{"compound": "β-Ga2O3", "space_group": "C2/m", "system": "Hf on Ga's site next to a vacancy of Ga, on the Ga site with 4 O neighbours at a mean 1.84 Å and the Ga site with 4 O neighbours at a mean 1.84 Å, net spin 2 μB at charge 0 and 1 μB at charge -1", "method": "DD-r2SCAN + one-dimensional multiphonon theory with HSE06 coupling", "remark": "it has rearranged away from the named sites; one charge is never the lowest (negative U); the host also self-traps holes; from an extrapolated curve; other routes probably dominate; such values missed their lab check badly, and real capture can be far faster", "σp(T = 300 K) for direct multiphonon capture of a hole at a defect of charge -1 [cm²]": 9.8e-18}
{"compound": "In-Ga-O in the amorphous phase (In:Ga at. ratio 2:1)", "system": "In atom (bonded to 6 O; 2.54 Å from the defect) at interstitial H (charge -1; as a hydroxyl; nearest metals In at 2.5 Å, Ga at 2.7 Å, In at 2.8 Å, In at 2.8 Å and Ga at 2.9 Å)", "method": "LAK on r2SCAN geometries", "remark": "such values missed their lab check, which had only other elements; a learned potential made the glass; it may ionize in a larger cell; metals trap two of the electrons, and in HSE06 such forms are almost never as stable as charge +1; includes a lasting rearrangement of the glass", "¹¹⁵In NMR quadrupolar coupling parameter C_Q [MHz]": 122}
{"compound": "EtSH adsorbed on Si(100)-(2×1), with one Br on each dimer atom", "system": "coverage 0.85 per nm², intact", "method": "ωB97M-V//r2SCAN+rVV10", "remark": "not checked against measurements", "adsorption energy E_ads (negative = exothermic) [eV]": -0.33}
{"compound": "the aqueous cleavage of the Zr-O bond of Zr(OSiH3)2(OH)-OSiH3 (a cluster model of a silicate of Zr) by H3PO4", "system": "3 further explicit waters, etchant at 1 mol/L, an alternative to the lowest path found, a path on which the metal first binds the new group", "method": "ωB97M-V/SMD//B3LYP-D4", "remark": "this method missed its lab check; rough, as a constrained structure stands in for a saddle; the metal has fewer neighbors than in many solids, so may react far more easily than its film; the metal may hold too few waters; ωB97M-V's barriers on metals are below measured ones; forms with a further bridge, which can be much lower, were left out", "ΔG‡ at 25 °C (maximum rise in G from the reactants or any prior minimum) [kJ/mol]": 52.1}
{"compound": "ZnTe (F-43m) with Li on 6.25% of the Zn sites (1.1×10²¹ cm⁻³)", "system": "periodic array of neutral dopants, at the undoped r2SCAN+rVV10 lattice, no spin-orbit coupling", "method": "HSE06 on r2SCAN geometries", "remark": "this method missed its lab check", "theoretical shift in bandgap energy from the undoped to the doped crystal (host-like band edges) [eV]": 0.065}
{"compound": "InAl3P4", "space_group": "P-43m", "system": "Na_{Al} center, an ordered alloy", "method": "r2SCAN meta-GGA", "QTAIM charge of the Na atom with the defect in the +1 charge state [e]": 0.80, "QTAIM charge of the Na atom with the defect in the 0 charge state [e]": 0.79, "QTAIM charge of the Na atom with the defect in the -2 charge state [e]": 0.79}
{"compound": "wurtzite ZnO", "space_group": "P6_3mc", "system": "(Ag_{Zn}–Sn_{Zn}) defect complex, charge +2, spin 1/2, about C1 symmetry, nucleus: Zn with 4 O at 1.96 to 1.98 Å, 3.47 Å from the atom with the most spin", "method": "r2SCAN on HSE06 geometries", "remark": "the isotropic part lacks core polarization", "⁶⁷Zn Fermi contact parameter a [MHz]": -7.24, "Zn-67 anisotropic HFCC A_dip (A∥ = A_iso + 2A_dip) [MHz]": -1.31}
{"compound": "polar orthorhombic (Pca21) HfO2 with Y on 12.5% of the cation sites and compensating vacancies on 3.12% of the O sites", "system": "clamped to the polar phase's (001) plane at 0% biaxial strain, in its own lowest orientation, one quasi-random Hf28Y4O62 cell", "method": "r2SCAN+rVV10", "average QTAIM atomic charge of Y [e]": 2.25, "average QTAIM atomic charge of Hf [e]": 2.72, "average QTAIM atomic charge of O [e]": -1.37}
{"compound": "vacuum-separated ZrO2 (101) slab containing 6 cation planes and constructed from the tetragonal structure (space group P42/nmc)", "system": "indexed on a 3.6 × 3.6 × 5.2 Å cell, with 2 H2O taken up on each face, doped with 2 Al for Zr and 1 O vacancy per 45 Å² cell, dopants in the second cation layer", "method": "r2SCAN on r2SCAN+rVV10 geometries", "remark": "the same calculation in r2SCAN+rVV10 missed its lab check; includes a lasting rearrangement of the host; the doped film is only metastable with the dopants in the middle", "solute segregation energy E_segr from the film's mid-thickness (negative for favourable segregation) [eV per Al]": -0.366}
{"compound": "a-InGaZnO4 (6.9 OH/nm²)", "system": "band of the Ga-O stretch of O bonded to Ga and Si (mixed with the Si-O stretch of O bonded to Ga and Si; 2 modes per cell) at the reacting site after the step O-H* + O-SiH2(NHtBu)* → (O)2SiH2* + tBuNH2 (earlier: SiH2(NHtBu)2 binds at O-H and loses NHtBu as tBuNH2), 1.2 nm² cell", "method": "rev-vdW-DF2", "remark": "one small patch, and a learned potential made the glass; the product may have lower forms", "average length of the stretching bonds [Å]": 1.811}
{"compound": "F-covered amorphous Al2O3 (7.2 F atoms/nm²)", "system": "ligand transfer F* + HCOOH → HCOO* + HF, which hands HCOO to a top Al atom (originally bonded to 2 O and 2 F), 1.11 nm² cell", "method": "RPBE//r2SCAN+rVV10", "remark": "r2SCAN+rVV10 missed its lab check on barriers; no saddle was found; one patch of a glass that a learned potential made; the barrier may be largely the molecule's release from another site; the ligand ends on another atom; the surface is metastable, as it has a lower form", "forward activation barrier starting from the adsorbed reactant [eV]": 0.72}
{"compound": "gas-phase silylation Ir(acac)(cod) + SiH2Cl2 → Ir(SiHCl2)(cod) + Hacac", "system": "Hacac: acetylacetone (enol), acac: acetylacetonate, cod: 1,5-cyclooctadiene", "method": "PW6B95-D3(BJ)//ωB97X-D3(BJ)", "remark": "not checked against measurements; an atom bridges the metal and another atom in the product", "heat of reaction ΔH at 298 K [kJ/mol]": 92.6}
{"compound": "amorphous In-Ga-Zn-O (In:Ga:Zn = 1:3:6)", "system": "Zn atom (bonded to 3 O and 1 H; to 4 O without the defect; 1.75 Å from the defect) at an O vacancy holding one H (charge +1; as H on metal; the missing O was bonded to 1 Ga and 3 Zn; nearest metals Zn at 1.6 Å, Ga at 2.3 Å, Zn at 2.5 Å, Ga at 3.0 Å and Zn at 3.2 Å)", "method": "r2SCAN meta-GGA", "remark": "such values missed their lab check; a learned potential made the glass", "⁶⁷Zn quadrupolar coupling constant C_Q [MHz]": -14.9, "asymmetry parameter of the nuclear quadrupole interaction": 0.88}
{"compound": "tetragonal PbTiO3", "system": "Sc_{Pb} center, with the pure elements as reservoirs", "method": "r2SCAN with HSE06 band edges", "remark": "not checked against measurements", "formation energy (EF = Eg/2) [eV]": -5.04, "most stable charge state with the Fermi level at midgap [e]": 1}
{"compound": "TiSi", "space_group": "Pnma", "system": "Be_{i} center", "method": "r2SCAN meta-GGA", "QTAIM atomic charge q(Be) [e]": 0.93, "Be magnetic moment [μ_B]": 0, "defect relaxation volume [Å³]": 7.8, "d_min(Be-Ti) [Å]": 2.23, "d_min(Be-Si) [Å]": 2.23}
{"compound": "WC", "space_group": "P-6m2", "system": "vacancy-mediated migration of Sb, on W's site, paired with a vacancy of W", "method": "PBEsol on r2SCAN geometries", "remark": "the same calculation in r2SCAN missed its lab check", "Ea for diffusion at constant cv [eV]": 3.48}
{"compound": "HfO2", "space_group": "Pca2_1", "system": "(Mg_{Hf}–Mg_{Hf}) defect complex, charge -1, spin 1/2, about C1 symmetry, nucleus: O with 1 O at 1.33 Å, 2 Mg at 2.25 to 2.30 Å and 1 Hf at 2.50 Å, 1.33 Å from the atom with the most spin", "method": "DD-PBE0 on HSE06 geometries", "remark": "this charge is never the stable one; the electron may be partly the host's own", "isotropic ¹⁷O HFCC [MHz]": -28.4, "axial component of the ¹⁷O hyperfine tensor, (A∥ − A_iso)/2 [MHz]": -74.3, "Voronoi spin population of the atom [electrons]": 0.420}
{"compound": "amorphous In-Ga-Zn-O (In:Ga:Zn = 2:3:1)", "system": "In atom (bonded to 6 O at 2.11 to 2.40 Å), defect-free, quenched sample 6", "method": "r2SCAN with semicore states", "remark": "such values missed their lab check, which had only other elements; a learned potential made the glass", "¹¹⁵In NMR quadrupolar coupling parameter C_Q [MHz]": 70}
{"compound": "homogeneous gas reaction in which MoHCl3 and SiH4 swap ligands to yield MoH2Cl2 and SiH3Cl", "method": "ωB97M-V//ωB97X-D3(BJ)", "remark": "not checked against measurements", "Δ‡H at 298 K (triplet PES, referenced to separated reactants) [kJ/mol]": 88.9}
{"compound": "an O vacancy with added NH near the interface of SiO2 on relaxed Si0.25Ge0.75(001)", "system": "0.0 Å into the amorphous SiO2 from interface 1", "method": "r2SCAN meta-GGA", "remark": "one site in one model; a metastable level in HSE06; the passivant doesn't stay bonded at the defect; its rebonding leaves an atom further out short of a bond; the same calculation in HSE06 missed its lab check", "Fermi level position above the Si0.25Ge0.75 VBM where the stable charge state changes between -1 and -2 [eV]": 0.23}
{"compound": "the gas-phase ligand exchange ReF6 + SiH3N(CH3)2 → Re(N(CH3)2)F5 + SiH3F", "method": "ωB97M-V on a saddle from the learned potential OrbMol-v2", "remark": "not checked against measurements; DFT didn't confirm this saddle; strong spin-orbit coupling is left out", "TS electronic energy relative to isolated reactants (doublet surface) [kJ/mol]": -22.8}
{"compound": "InP", "space_group": "F-43m", "system": "hydrogen interstitial at the In-core 30-degree Shockley partial, Burgers vector 1/6⟨112⟩, line along ⟨110⟩, glide plane (111), core structure: glide set, with its core atoms paired along the line, one defect per 16.7 Å of line", "method": "HSE06 on r2SCAN geometries", "remark": "the same calculation in r2SCAN missed its lab check in Si; includes the potential of a charged line, which depends on the cell", "defect–dislocation interaction energy, attraction counted as positive, Fermi energy 0.83 eV above the valence band edge [eV]": 1.23, "defect–dislocation interaction energy, attraction counted as positive, Fermi energy 1.33 eV above the valence band edge [eV]": 1.23}
{"compound": "RuO2", "space_group": "P4_2/mnm", "system": "S at a vacancy trap on the Ru sublattice, S next to 3 O", "method": "r2SCAN meta-GGA", "remark": "run without spin, though r2SCAN would give the crystal moments; rough, from a coarse k-mesh", "defect relaxation volume [Å³]": 3.8}
{"compound": "BN", "space_group": "F-43m", "system": "Fe migration by the interstitial mechanism, path: the lowest for long-range travel, charge 0", "method": "r2SCAN meta-GGA", "remark": "a rival form or path lies close; not checked against measurements", "minimum eigenvalue of ΔPij = Pij(saddle) − ⟨Pij(ground state)⟩, averaged over orientations, P being the elastic dipole tensor (positive for expansion) [eV]": -23.0, "middle eigenvalue of ΔP = P_saddle − ⟨P_ground state⟩, with ⟨ ⟩ the average over orientations (positive for lattice expansion) [eV]": 8.3, "ΔP_max, largest principal elastic dipole of the transition state after subtracting the orientation-averaged ground-state dipole (positive for dilatation of the crystal) [eV]": 22.5}
{"compound": "non-crystalline Al2O3 layer over a non-crystalline In3GaZn2O8 underlayer", "system": "Ga atom (bonded to 4 O at 1.81 to 1.87 Å; 3.4 Å from the defect's centre; 0.2 Å into the amorphous In3GaZn2O8 from the interface) at an O vacancy with added NH (charge +3; spin moment 1 μB; 1.0 Å into the amorphous In3GaZn2O8 from the interface) in a stack", "method": "r2SCAN ΔSCF on HSE06 geometries", "remark": "atoms' shifts narrowly missed their lab check; one small model of the interface; the mean of any spin-split line; includes a wider rearrangement of the stack; atoms move off their sites", "Ga 2p core-level shift with respect to the mean binding energy in the interior of a-In3GaZn2O8 without the defect [eV]": 0.60}
{"compound": "Ge", "space_group": "Fd-3m", "system": "As on Ge's site at the perfect screw dislocation, Burgers vector 1/2⟨110⟩, line along ⟨110⟩, core structure: glide set, reconstructed with a double period, one defect per 16.1 Å of line", "method": "r2SCAN meta-GGA", "remark": "this method missed its lab check in Si; the clean core has a lower form, which was corrected for; the clean dislocation would itself be charged", "E_bind to the dislocation, positive when bound, EF at 48% of Eg from the valence band maximum, q_core = 0 and q_bulk = +1 [eV]": 0.23}
{"compound": "homogeneous gas reaction in which WO2(CH3)Cl and Al(CH3)3 swap ligands to yield WO2(CH3)2 and Al(CH3)2Cl", "method": "ωB97X-D3(BJ)", "reacting W-Cl bond length in reactant 1 [Å]": 2.27, "Mayer bond order (MBO) of the reactive W–Cl bond in the first reactant": 1.07, "first reactant's Hirshfeld charge on tungsten [e]": 0.79, "bond distance d(Al–C) (reactant 2, reacting bond) [Å]": 1.96, "MBO of the reacting Al–C bond in reactant 2": 1.05, "Al Hirshfeld charge (reactant 2) [e]": 0.59}
{"compound": "SiGe (F-43m) with Mn on 6.25% of the Ge sites (1.5×10²¹ cm⁻³)", "system": "ordered alloy, periodic array of neutral dopants, at the undoped r2SCAN lattice, no spin-orbit coupling", "method": "TASK on r2SCAN geometries", "remark": "not checked against measurements; its carriers are neither clearly free nor bound; the valence band edge is ill-defined", "theoretical ⟨E⟩ − Ev of the majority-spin impurity band in the bandgap [eV]": 0.20, "theoretical energy of the in-gap impurity band bottom in the majority-spin channel with respect to the valence band edge [eV]": -0.20, "theoretical top of the spin-up (majority) in-gap impurity band, referenced to the valence band top [eV]": 0.80, "occupancy of the majority-spin in-gap impurity band [%]": 12, "projection of the spin-up (majority) in-gap impurity band onto the Mn atom [%]": 24, "weight of the majority-spin in-gap impurity band on the neighbors of Mn [%]": 26}
{"compound": "elementary step ZrBr4(ads) + SiCl3(ads) → ZrBr3(ads) + SiBrCl3(ads) on Si-terminated ZrSi2(021) (c < a < b axis setting)", "method": "rev-vdW-DF2", "remark": "this method missed its lab check; close to its periodic image, so may depend on the cell's size; only an estimate, as no saddle converged; further bonds break past the saddle", "reaction barrier referenced to the separately adsorbed reactants [eV]": 1.34}
{"compound": "Si0.5Ge0.5(100), with OH on each dimer's Si and H on its Ge, on alternate sides of the row", "system": "band of the O-H stretch of OH bonded to Si (3 modes per cell) at the reacting site before the step O-H* + SiMe3(NMe2) → O-SiMe3* + HNMe2, 1.2 nm² cell", "method": "DFT (PBEsol)", "remark": "one random arrangement of the alloy", "average length of the stretching bonds [Å]": 0.973}
{"compound": "hydroxylated monoclinic ZrO2(-111), with 4.5 bridging OH per nm²", "system": "Cl atom (bonded to Al) of intact adsorbed AlCl3, coverage 0.75 per nm²", "method": "HSE06 ΔSCF on r2SCAN+rVV10 geometries", "remark": "not checked against measurements; a bond of the surface opens", "Cl 2p3/2 binding energy minus that of Cl bonded to Al in gaseous AlCl3 [eV]": -3.77}
{"compound": "Re", "space_group": "P63/mmc", "system": "Be migration by the vacancy mechanism, on Re's site, paired with a vacancy of Re", "method": "PBEsol on r2SCAN geometries", "remark": "not checked against measurements", "3D migration barrier [eV]": 1.54, "highest saddle-point energy for solute jumps, relative to the most stable solute–vacancy pair [eV]": 1.19, "solute–vacancy binding enthalpy at 0 K (positive when the pair is bound) [eV]": 0.15}